{"formula": "Al4PdSi", "sg": "#166", "xc": "r²SCAN", "heat of formation [eV/atom]": -0.3}
{"formula": "Ga2MnCr3", "sg": "#99", "xc": "r²SCAN", "heat of formation [eV/atom]": 0.1}